Simulation summary

r²SCAN-D4//ωB97X-D3(BJ) run on gas-phase dissociative ionization e⁻ + MoCl4(NMe2) → MoCl3(NMe2)⁺ + Cl + 2 e⁻ (remark: not checked against measurements) finished: thermochemical threshold energy at 0 K = 9.83 eV
DFT (r2SCAN) run on β-Ga2O3 [C2/m], F on O's site next to N on O's site, charge 0, on the O site with 3 Ga at 1.84 to 1.94 Å and the O site with 4 Ga at 1.87 to 2.07 Å finished: Bader charge of O (mean over 5 atoms 3.8 Å from the defect's centre) = -1.30 e, Bader charge of O (one atom 4.4 Å from the defect's centre) = -1.30 e
DFT (r2SCAN) run on ZnO [P63mc], wurtzite structure, in shear on (10-10) along [-12-10], other stresses relaxed (remark: not checked against measurements) finished: engineering shear strain at the peak stress = 24.5 %
transition-state theory on HSE06-D3(BJ)//r²SCAN+rVV10 (no better than guessing on published processes) run on natively oxidized Cu (modeled by Cu2O(100), 5.6 μ-OH/nm²) vs SiOCH (modeled by methylated a-SiO2, 2.8 Si-CH3/nm², 1.4 OH/nm²), initial uptake of bis(ethylcyclopentadienyl)ruthenium after the inhibitor aniline (100 Pa; a layer with a one-molecule gap in each cell wherever it stays), P_prec = 10 Pa (remark: r2SCAN+rVV10 missed its lab check on sticking probabilities; first steps on ideal surfaces, not a film's selectivity; one patch of a glass that a learned potential made; the slab may have a lower form; this approach missed its lab check on selectivity; uptake on SiOCH is rough; uptake on oxidised Cu is rough) finished: log10 of the uptake rate on oxidised Cu over that on SiOCH (250 °C) = 3.1, log10 of the uptake rate on oxidised Cu over that on SiOCH (350 °C) = 2.5
r²SCAN-D4//ωB97X-D3(BJ) run on the gas-phase dissociative ionization e⁻ + Si(SiH3) → Si + SiH3⁺ + 2 e⁻ (remark: not checked against measurements) finished: thermochemical threshold energy at 0 K = 10.75 eV
r²SCAN + T-matrix and Boltzmann transport run on 4H-silicon carbide, vanadium-on-Si substitution, 4H structure, k site of the Si sublattice, defect charge -1, 2 unpaired spins, 1E20 defects/cm3, scattering by free electrons and holes omitted (remark: this method missed its lab check on dopants that give free carriers; the defect's scattering is probably a little low; leaves out scattering by the defect's spin or reorientation) finished: lattice thermal conductivity at 300 K (perpendicular to c) = 232 W/(m K), lattice thermal conductivity at 300 K (along c) = 198 W/(m K)
LC-ωPBE-D3(BJ)/SMD//B3LYP-D4 run on the aqueous cleavage of the Si-N bond of Si(NH2)2F-NHSiH3 (a cluster model of silicon nitride) by F⁻, 6 further explicit waters, etchant at 1 mol/L, associative path (remark: this method missed its lab check; in ωB97M-V/SMD it lies below a neighboring minimum, so is no barrier from that side) finished: Gibbs energy of the sixth transition state relative to the separated reactants (H transfer, 25 °C) = -7.1 kJ/mol, Gibbs energy of the seventh transition state relative to the separated reactants (H transfer, 25 °C) = 20.4 kJ/mol, Gibbs energy of the ninth transition state relative to the separated reactants (Si-N breaks, 25 °C) = 31.3 kJ/mol
rev-vdW-DF2//r²SCAN+rVV10 run on Si0.5Ge0.5(100)-(2×1), one H on each dimer atom, with 1.6 H nm⁻² subsequently substituted by I, reaction H(surface) + 1/2 I2(g) → I(surface) + 1/2 H2(g), surface unit cell of 1.23 nm² (remark: r2SCAN+rVV10 missed its lab check on metals; one random arrangement of the alloy) finished: mean reaction energy (from zero up to this coverage) = -1.03 eV
HSE06-D3(BJ)//r²SCAN+rVV10 run on hydroxylated monoclinic HfO2 (001) slab, 7.6 bridging OH per nm², etch step *Hf + *OH + HCl(g) → *Hf-Cl + H2O(g) (HCl turning OH into H2O), surface unit cell of 1.06 nm² (remark: not checked against measurements) finished: adsorption energy before reaction (negative if bound) = -0.40 eV, reaction energy (from the separated reactants to the separated products) = -0.06 eV
DFT-LDA run on cubic (B1) Al0.67Sc0.33N with 18.8% Zn on the cation sublattice and 6.25% compensating vacancies on the N sublattice, cell and ions relaxed to zero stress, single Al23Sc16Zn9N45 SQS cell (remark: not checked against measurements) finished: lattice constant a = 4.225 Å
harmonic transition-state theory on r²SCAN+rVV10//rev-vdW-DF2 run on reaction Cu(CF3C(O)CC(CF3)O)(cod)* → Cu(cod)* + CF3C(O)CC(CF3)O* on Al-terminated θ-CuAl2(001), cod: 1,5-cyclooctadiene (remark: the same calculation in rev-vdW-DF2 missed its lab check on barriers; the barrier may be far too high, as the path may not begin at the reactant's lowest pose) finished: log10 of the forward rate constant in s⁻¹ (200 °C) = 5.9, log10 of the forward rate constant in s⁻¹ (300 °C) = 7.6, log10 of the forward rate constant in s⁻¹ (400 °C) = 8.7, log10 of the backward rate constant in s⁻¹ (300 °C, per site at unit coverages) = 2.0
r²SCAN+rVV10 run on Si3N4(0001) (β phase, NH2: 6.0 nm⁻², NH: 6.0 nm⁻²), Si atom (in C6H15O3Si; bonded to 3 O, and to N of the surface) of the adsorbed product of the step N-H* + Si(OEt)4 → N-Si(OEt)3* + EtOH, at a coverage of 0.67/nm² (remark: the product may have lower forms) finished: bond length Si-O = 1.64 Å, bond length Si-N (to the surface) = 1.69 Å, height above the adsorbate-free surface's top heavy atom = 1.6 Å
hybrid DFT (HSE06) run on gallium nitride, antisite Ga on the N sublattice, charge 0, spin 1, about C3v symmetry, nucleus: Ga with 4 Ga at 2.22 to 2.31 Å, part of the defect and with the most spin finished: quadrupole coupling eQVzz/h of ⁶⁹Ga = -86.4 MHz, field-gradient asymmetry η = 0.00, net spin on the atom (in its Voronoi cell) = 0.689 electrons, net s spin on the atom (in its PAW sphere) = 0.002 electrons, net p spin on the atom (in its PAW sphere) = 0.479 electrons, net d spin on the atom (in its PAW sphere) = 0.008 electrons
ωB97X-D3(BJ) run on BBr3 + SiCl3 → BBr2 + SiBrCl3 (abstraction, gas phase) finished: Si-Br distance (new bond in the second product) = 2.18 Å, Si-Br Mayer bond order (new bond in the second product) = 1.25, Hirshfeld charge on the Si in the second product = 0.32 e
rev-vdW-DF2//r²SCAN+rVV10 run on bare Ru(0001), reaction AlMe3 → AlMe2* + Me* (AlMe3 = trimethylaluminium) at a full inhibitor layer of (dimethylamino)trimethylsilane (bound by SiMe3(NMe2) → SiC5H14N* + ½ H2; 1.9 per nm²), 1.57 nm² cell (remark: not checked against measurements; from a constrained structure, not a true saddle; other bonds change too; the inhibitors move aside, over an unknown barrier; the top may be a constrained point on the way into the layer) finished: transition-state energy (relative to the separated reactants) = -0.14 eV
RPBE on rescaled r²SCAN geometries run on aluminum [Fm-3m], unsupported nanowire of diameter 1.03 nm with its axis along [100], made, 21 atoms per period (remark: not checked against measurements) finished: excess energy over the bulk crystal (0 K) = 0.407 eV/atom, excess energy per nominal surface area (0 K) = 1.02 J/m²
r²SCAN+rVV10 run on atomic H adsorbed on fluorinated rutile TiO2(110), with 5.2 terminal F and 5.2 bridging F per nm², surface coverage 0.87 /nm² (remark: a self-trapped state could be lower; the gap nearly closes, so it's sensitive to the cell and method; the surface is metastable, as it has a lower form) finished: deformation energy of the surface = 2.05 eV, interaction energy of the deformed adsorbate and surface = -4.88 eV, nonlocal dispersion term of the adsorption energy = -0.01 eV, zero-point energy change on adsorption = 0.27 eV, highest harmonic wavenumber of the adsorbate = 2295 cm-1
ωB97M-V/SMD//B3LYP-D4 run on the aqueous oxidation of the Ge-Si bond of Ge(OSiH3)3-SiH3 (a cluster model of SiGe under its native oxide) by H2O2, 3 further explicit waters, etchant at 1 mol/L, multistep oxidation (remark: this method missed its lab check; ωB97M-V's barriers for Ge and SiGe are far above those from measured etch rates) finished: gas-phase electronic part of the Gibbs energy barrier at 25 °C = 3.4 kJ/mol, continuum solvation part of the Gibbs energy barrier at 25 °C = 14.5 kJ/mol, zero-point part of the Gibbs energy barrier at 25 °C = 5.4 kJ/mol, thermal enthalpy part of the Gibbs energy barrier at 25 °C = -3.3 kJ/mol, entropic (-TΔS) part of the Gibbs energy barrier at 25 °C = 58.7 kJ/mol
rev-vdW-DF2 on r²SCAN+rVV10 geometries run on one chromium atom on an unsupported 1T-TiS2 monolayer with two sulfur vacancies, one on each side, at the closest possible distance (remark: not checked against measurements; the empty opening is metastable; assumes that the spin changes freely) finished: barrier to pass through the sheet from where it lands = 1.14 eV
transition-state theory on r²SCAN+rVV10 run on TiN(100) (clean surface), reaction MoCl5 → MoCl4* + Cl* at a full inhibitor layer of butanal (bound by butanal → C4H7O* + ½ H2; 5.6 per nm²), 1.78 nm² supercell, gas pressure 10 Pa (remark: not checked against measurements; each molecule is taken to wait as the bound ion; from a constrained structure, not a true saddle; other bonds change too; the adsorbed precursor is ionized, so this holds only at about one per cell; the inhibitors move aside, over an unknown barrier; the product can fall back, so it assumes a further step that takes 1 s; the top may be a constrained point on the way into the layer; with estimated vibrations) finished: log10 of the net rate per site in s⁻¹, ignoring competing reactions (250 °C) = -5.3, log10 of the net rate per site in s⁻¹, ignoring competing reactions (400 °C) = -7.0, log10 of the net rate per site in s⁻¹, ignoring competing reactions (550 °C) = -8.5
DD-r²SCAN run on aluminum nitride, Ti-on-Al substitution, charge-state-specific ground-state geometry (remark: not checked against measurements) finished: lowest principal value of the elastic dipole (positive if it expands the crystal) (charge 0) = 3.7 eV, middle principal value of the elastic dipole (positive if it expands the crystal) (charge 0) = 7.8 eV, highest principal value of the elastic dipole (positive if it expands the crystal) (charge 0) = 9.7 eV
r²SCAN+rVV10 run on uncovered (0001) face of cobalt, Cl atom (in Cl3Mo; bonded to Mo) of the adsorbed product of the step MoCl4* → MoCl3* + Cl* (earlier: MoCl5 dissociates at its bond to Cl), at a coverage of 1.19/nm² (remark: the product may have lower forms) finished: bond length Cl-Mo = 2.29 Å, height above the adsorbate-free surface's top heavy atom = 2.9 Å
r²SCAN+rVV10 run on slab model of the orthorhombic Pca21 Hf0.5Zr0.5O2 (010) surface (free-standing, 6 cation layers), polarization along c, alternating Hf and Zr planes, 2 O replaced by NH per 27 Å² cell on each surface (remark: not checked against measurements) finished: change from the bulk in the spacing between cation layers 1 and 2 (counted from the surface, mean of both faces) = -6.8 %, change from the bulk in the spacing between cation layers 2 and 3 (counted from the surface, mean of both faces) = -0.1 %, change from the bulk in the spacing between cation layers 3 and 4 (counted from the surface, mean of both faces) = -0.8 %
transition-state theory on PBEsol run on a single Ir adatom at a B step (with a triangular microfacet), with Mn in every second site of its edge, of Ir(111) (remark: the same calculation in r2SCAN+rVV10 missed its lab check on barriers; the adatom is metastable, as it's lower once it enters or rearranges the surface; the added element's arrangement is assumed; the prefactor is assumed, and may be tenfold off) finished: rate per path of descending the step by exchange (25 °C) = 1.3e+09 s⁻¹, rate per path of descending the step by exchange (100 °C) = 5.8e+09 s⁻¹, rate per path of descending the step by exchange (250 °C) = 3.3e+10 s⁻¹, rate per path of descending the step by exchange (400 °C) = 8.7e+10 s⁻¹
HSE06 ΔSCF on r²SCAN+rVV10 geometries run on non-crystalline Al2O3 carrying 7.2 OH per nm² of surface, C atom (bonded to 2 H, C and Ga; one of 3 alike) of intact adsorbed GaEt3, at a coverage of 0.90/nm² (remark: its lab check passed, but had no case like this; one small patch, and a learned potential made the glass; the surface is metastable, as it has a lower form) finished: core-level C 1s binding energy (from the vacuum level of the adsorbate-free surface, calibrated to one measured line) = 288.36 eV
ωB97M-V/SMD//B3LYP-D4 run on the first intermediate in the aqueous cleavage of the Si-Si bond of SiF2-Si on an edge of a ten-atom cage cut from silicon and capped with H, as on a (100) face (a cluster model of silicon) by F⁻, 3 further explicit waters, etchant at 1 mol/L, associative path; at this point: adduct finished: Si-Si Wiberg bond order (bond to the leaving group) = 0.89, intrinsic atomic orbital charge on the central Si = 1.25 e, intrinsic atomic orbital charge on the leaving Si = -0.04 e
r²SCAN+rVV10 run on polar Pca2₁ Hf0.5Zr0.5O2 containing Sr on 3.12% of cation sites together with compensating O-site vacancies on 1.56% of O sites, single-domain (111) epitaxial film at -2% in-plane biaxial strain, single Zr16Hf15SrO63 SQS, 1 ∥ long axis, 3 ∥ polarization defined relative to the fluorite phase (remark: not checked against measurements) finished: piezoelectric constant e33 = -2.05 C/m², piezoelectric constant e31 = -1.19 C/m², piezoelectric constant e32 = -1.94 C/m², piezoelectric constant e15 = -0.15 C/m², piezoelectric constant e24 = 0.65 C/m²
PBE0-D3(BJ)//ωB97X-D3(BJ) run on the gas-phase dissociative ionization e⁻ + IrCl2Br → IrCl2 + Br⁺ + 2 e⁻ (remark: not checked against measurements) finished: thermochemical threshold energy at 0 K = 13.88 eV
detailed balance with unit sticking on optB88-vdW//rev-vdW-DF2 run on SiBrCl3 adsorbed on the Si-terminated C54 TiSi2(111) surface (remark: the same calculation in rev-vdW-DF2 missed its lab check on binding energies) finished: log10 of the desorption rate constant in s⁻¹ (200 °C) = 11.6, log10 of the desorption rate constant in s⁻¹ (300 °C) = 12.3, log10 of the desorption rate constant in s⁻¹ (400 °C) = 12.9
RPBE//rev-vdW-DF2 run on the reaction MoOBr2* → MoOBr* + Br* on Mo(111) (remark: the saddle has no imaginary mode on a rigid slab) finished: activation barrier from the adsorbed reactant = 0.12 eV
LDA + Kubo-Greenwood on PBEsol geometries run on a-ScSi, melt-quenched, frozen ions (remark: the same calculation in r2SCAN missed its lab check on glasses; a learned potential made the glass) finished: residual resistivity = 226 μΩ cm
HSE06 on r²SCAN geometries run on amorphous ternary oxide containing indium and zinc in a mole ratio of 1 to 2, metal atom (of those within 4 Å) whose 1s level changes most at interstitial H (charge +1) (remark: such values missed their lab check, which had only other elements; a learned potential made the glass) finished: size of the quadrupole coupling C_Q of ¹¹⁵In (mean over 4 sites where that is In) = 233 MHz, size of the quadrupole coupling C_Q of ¹¹⁵In (lowest of 4 sites where that is In) = 166 MHz, size of the quadrupole coupling C_Q of ¹¹⁵In (highest of 4 sites where that is In) = 302 MHz, scatter (1σ) of the size of the quadrupole coupling C_Q of ¹¹⁵In (over 4 sites where that is In) = 75 MHz